DFT results

compound & method & result \\
\hline
MoOI/Mo(321) & rev-vdW-DF2 & change in zero-point vibrational energy (ZPVE) upon adsorption 0.03 eV; total net Bader charge summed over the adsorbate atoms -1.13 e; Δφ on adsorption at 1.11 nm² per adsorbate -0.06 eV; highest adsorbate normal-mode frequency (harmonic approximation) 485 cm^-1 \\
Ni(CH2CHCH2)2/Ni(111) & rev-vdW-DF2 & change in zero-point vibrational energy (ZPVE) upon adsorption -0.1 eV; total net Bader charge summed over the adsorbate atoms -0.42 e; Δφ on adsorption at 0.85 nm² per adsorbate -1.31 eV; highest adsorbate normal-mode frequency (harmonic approximation) 3075 cm^-1 \\